DFT results

Q: What does PET-MAD-S 1.6+D3(BJ) (machine-learned potential) give for AlCl3 [C2/m] ((001) biaxial strain, ε = -2.4%)?
A: The energy relative to the unstrained cell is 9.046 meV/atom and the mean in-plane stress, positive in tension is -2.882 GPa.

Q: What does LDA give for Re2AlB2 [Cmmm]?
A: The theoretical band gap is 0.00 eV.

Task: estimate the PBE result for AuBi [P3m1] (at the lattice parameters of AuIn).
Answer: mean distance to the nearest neighbour 2.881 Å and mean distance from the Bi site to its first shell of neighbours 3.081 Å

Q: What does WC give for W3Mo2N5 [Cm] (-1% biaxial strain in the (100) plane)?
A: The density of states within about 0.2 eV of the Fermi level is 0.515 states/eV per atom.

Q: What does LDA give for CrN [I4/mmm] ([110]–[001] shear strain: +1.5%) (remark: doubtful)?
A: The density of states within about 0.4 eV of the Fermi level is 0.784 states/eV per atom.

Q: What does PBEsol give for SrHfO3 [P4/mbm]?
A: The static permittivity is 65.0.
When SrHfO3 (Pnma) is measured, the static permittivity is 19 (approximate value).

Task: estimate the revPBE result for PbVCSn [Pmm2].
Answer: theoretical band gap 0.00 eV

Q: What does rigid-ion Morse (force field) give for Si2GeO6 [C222] (-2% biaxial strain in the (001) plane)?
A: The volume is 14.6 Å³/atom.

Task: estimate the rev-vdW-DF2 result for MoTeO6 [Pmn21].
Answer: energy of formation -1.36 eV/atom

Task: estimate the LDA result for Al5InSb6 [P31m] (biaxially strained by +2% in the (0001) plane, cell otherwise fixed).
Answer: energy relative to the unstrained cell 9.331 meV/atom and mean in-plane stress, positive in tension 2.440 GPa

Q: What does PET-OMat-S+D3(BJ) (machine-learned potential) give for epsilon-VPO5 [Cc]?
A: The energy relative to the C2/c structure is -41.24 meV/atom.

Q: What does LDA give for Ga5AlSb6 [Cm] (remark: doubtful: it includes the strain energy of another functional's geometry)?
A: The energy of formation is -0.13 eV/atom.

Task: estimate the PBE+D3(BJ) result for InGa3Se2S2 [P3m1] ((10-10) biaxial strain, ε = +1.2%).
Answer: mean electron mass 0.15 m_e

Q: What does PBEsol give for ErHfC4 [Pmmm]?
A: The lattice constant a is 2.706 Å, the lattice constant b is 3.628 Å, the lattice constant c is 6.135 Å, the density is 10.86 g/cm³ and the mean distance to the nearest neighbour is 1.883 Å.

Task: estimate the PBE result for Mg2CdIn2SiO8 [Cm] (+1.6% biaxial strain in the (001) plane).
Answer: theoretical band gap 1.36 eV

Task: estimate the PBE result for TaMo2 [Fmmm] ((001) biaxial strain, ε = +1.5%).
Answer: volume 16.8 Å³/atom